Simulation summary

At the PET-OMat-S (machine-learned potential) level, orthorhombic As<sub>2</sub>GaIn<sub>4</sub>Sb<sub>3</sub> (Imm2) shows a ΔE<sub>f</sub> of -0.14 eV per atom.

According to r2SCAN+D3(BJ), rhombohedral Al<sub>4</sub>GaZn<sub>3</sub> (R-3m) has a calculated E<sub>g</sub> of 0.00 eV.

At the r2SCAN level, a S substitutional on Te in cubic CuSbTe (P2<sub>1</sub>3) (site fraction 1/8) shows a density of electronic states g(E) within roughly 0.4 eV on either side of the Fermi level of 0.490 states/eV per atom.

At the PET-MAD-S 1.6 (machine-learned potential) level, the (110) surface plane of orthorhombic Ag<sub>2</sub>GeHgS<sub>2</sub>Se<sub>2</sub> (Fmm2) (t<sub>film</sub> = 14.4 Å) shows a surface energy of 0.42 J/m2.

According to PBEsol, triclinic Ag<sub>2</sub>BaSSeSnTe<sub>2</sub> (P1) has a ΔE<sub>f</sub> of -0.61 eV per atom.

At the HSE06 level, a 2D sheet of monoclinic Mn<sub>2</sub>S<sub>6</sub>Sn (C2/m) (1 layer thick) shows a CBM depth below vacuum of 5.39 eV.

According to PET-OMat-S (machine-learned potential), monoclinic Cu<sub>9</sub>Ga<sub>5</sub>Y<sub>3</sub>Zn (C2/m) (pair in the close arrangement) has a defect–defect interaction energy (negative if attractive) of 0.010 eV.

According to HSE06, the (11-20) surface plane of rhombohedral RbScTe<sub>2</sub> (R-3m) (t<sub>film</sub> = 10.6 Å) has a surface energy of 0.38 J/m2.